First-principles data

## ordered Hg0.25Cd0.75O in Pmmm
HSE06 results
E_f: -0.79 eV per atom

## Gd3Te2Se in P-3m1
PBEsol results
remark: not the ground state
E_f: -1.62 eV per atom

## VMo2Mn in F-43m
RPA@PBEsol results
remark: doubtful: it includes the strain energy of another functional's geometry
E_f: -0.07 eV per atom

## In2PdRh in P4/mmm
LDA results
E_f: -0.48 eV per atom